First-principles data

formula	symmetry	case	method	remark	result
InCuAg2S4(100)	I-4	d_slab = 8.4 Å	HSEsol	doubtful: it includes the strain energy of another functional's geometry	E_surf 0.20 J/m2
CuPt2Y	P4/mmm	neutral Y antisite on the Pt site, vs. pure elements, 32 atoms/cell	SG4	doubtful: it includes the strain energy of another functional's geometry	defect formation energy 2.09 eV
Cd2SiGeP3As	P1	-	WC	-	directionally averaged hole effective mass (harmonic mean) 0.179 m_e
Co8N(111)	Fm-3m	d_slab = 16.4 Å	HISS	doubtful: the run may have ended in a false, metastable or unconverged electronic or spin state	largest local spin magnetic moment μ_spin 2.195 Bohr magnetons
Ga4Ir3RuY2	P-4m2	neutral Ga-site vacancy (site 2 of 3), supercell of 30 atoms	r²SCAN+SOC	-	electronic DOS in a window of about ±0.4 eV centered on the Fermi energy 0.541 states/eV per atom
ordered InAs0.8Sb0.2(100)	Imm2	d_slab = 8.7 Å	DFT-HSE06	-	valence band maximum below the vacuum level 5.22 eV
HgB2SnO6	R-3	-	DFT-PBEsol	-	ΔHf -1.84 eV per atom
TiCuGe(11-20)	P6_3mc	d_slab = 8.1 Å	DFT-HSE06	-	calculated band gap 0.00 eV
Sn3La3Ca2	P6_3/mcm	neutral Ca-site vacancy, vs. pure elements, 32 atoms/cell	DFT-r2SCAN	-	defect formation energy 1.52 eV
SnCsSbBr6	P312	-	DFT-r2SCAN	-	atomic volume 43.8 Å³ per atom
Ir8AgPtCu2	Imm2	-	DFT-HSE06	-	calculated band gap 0.00 eV
Hf3Co3Ga	Cmcm	neutral Co vacancy (9-fold site), 42-atom cell, from the pure elements	DFT-r2SCAN	-	defect formation energy 1.92 eV
MoCuRu3Ni3	Pmm2	-	DFT-r2SCAN	-	electronic DOS in a window of about ±0.4 eV centered on the Fermi energy 0.976 states/eV per atom; Voigt–Reuss–Hill shear modulus 89.40 GPa; VRH Young's modulus 239.3 GPa; ΔH_mix relative to MoRu4Ni3 (Pmm2) and MoCu4Ni3 (Pmm2) -19.72 meV/atom; Poisson's ratio (Voigt–Reuss–Hill average) 0.338; longitudinal wave speed cL in a polycrystal 5.888 km s⁻¹
Al4GaBN6	P3	O dopant on a N site (site 1 of 4), 1 of 18 replaced	DFT-r2SCAN	-	total spin magnetic moment of the cell 1 Bohr magnetons; largest local spin magnetic moment μ_spin 0.157 Bohr magnetons
Mg2La4HgSn	Pmmm	-	DFT-HSE06	-	atomic volume 30.8 Å³ per atom
rock salt GaTe(110)	-	d_slab = 8.2 Å	DFT-HSE06	doubtful	workfunction 4.69 eV